compound; space group; system; theory; result; experiment
Cr2Tl; No. 139; +3% (001) biaxial strain; GGA-PBEsol; frequency of the lowest Γ-point optical mode (negative values denote imaginary frequencies) 115.3 cm⁻¹; -
wurtzite GaN; P63mc; +0.75% biaxial strain in the (0001) plane; r2SCAN+D3(BJ)-ATM; "frequency of the lowest Γ-point optical mode (negative values denote imaginary frequencies) 143.2 cm⁻¹; average high-frequency dielectric constant 5.441; directionally averaged long-wavelength refractive index 2.333"; "unstrained GaN (P63mc): electronic permittivity 5.35; unstrained GaN (wurtzite, P63mc): refractive index 2.3 (infrared)"